DFT results

near-interface O_i at the GaN(0001)/Al₂O₃ interface, 2.9 Å into amorphous Al₂O₃ from interface 2 (N face, (0001̄), of GaN against Al₂O₃), bonded to 2 Al + 1 O at charge 0 and to 4 Al at charge -2 by r2SCAN meta-GGA (remark: one site in one model; a metastable level in HSE06; its depth differs with its charge; the same calculation in HSE06 missed its lab check) => ε(0/-1) − E_VBM, GaN 0.38 eV, ε(-1/-2) − E_VBM, GaN 0.25 eV
O vacancy with added NH near the interface of Al2SiO5 on GaN(0001), GaN(0001)/a-Al₂SiO₅, Ga face, interface 1, distance 0.8 Å into a-Al₂SiO₅ by r2SCAN meta-GGA (remark: one site in one model; a metastable level in HSE06; the same calculation in HSE06 missed its lab check) => ε(+2/+1) − E_VBM, GaN 0.85 eV, ε(+1/0) − E_VBM, GaN 0.24 eV
Ga vacancy near the SiO₂ interface on both polar faces of GaN, 6.0 Å deep in GaN from interface 1, the Ga-polar (0001) face of GaN in contact with SiO₂, 4-fold N coordinated by TASK (remark: one site in one model; not converged with the cell's size; an unsure charge correction; the same calculation in HSE06 missed its lab check) => ε(-1/-2) − E_VBM, GaN 1.05 eV, ε(-2/-3) − E_VBM, GaN 1.66 eV
an N vacancy near the interface of pseudomorphic Al0.25Ga0.75N on GaN(0001), 1.0 Å into the Al0.25Ga0.75N from interface 1, the Ga face, (0001), of GaN against Al0.25Ga0.75N by TASK (remark: one site in one model; a metastable level in HSE06; the same calculation in HSE06 missed its lab check) => ε(+3/+2) − E_VBM, GaN 0.08 eV
V_N–F pair near the Si₃N₄/GaN heterointerface on the polar faces, GaN(0001)/a-Si₃N₄, Ga face, interface 1, distance 1.5 Å into a-Si₃N₄ by HISS (remark: one site in one model; the defect moves or rebonds away from this site; the same calculation in HSE06 missed its lab check) => ε(+2/0) − E_VBM, GaN 1.97 eV
near-interface N vacancy in HfO₂/GaN(0001), 4.1 Å inside GaN from its Ga-polar (0001) interface with HfO₂ (interface 1), bonded to 4 Ga by r2SCAN meta-GGA (remark: one site in one model; one charge is only metastable; the same calculation in HSE06 missed its lab check) => ε(+2/+1) − E_VBM, GaN -0.02 eV, ε(+1/-1) − E_VBM, GaN 2.40 eV, ε(0/-1) − E_VBM, GaN 2.44 eV